compound  space group  theory  remark  net magnetic moment [μB/atom]
Bi2HoO4I  P4/mmm, No. 123  r2SCAN  4f moments left out  0.0
HgXe3  P63/mmc, No. 194  r²SCAN+D4  -  0.0
Tc2ZnSi2  I4/mmm  PBEsol  -  0.0
SnGa2ZnP4  Pmm2, No. 25  HSE06  -  0.0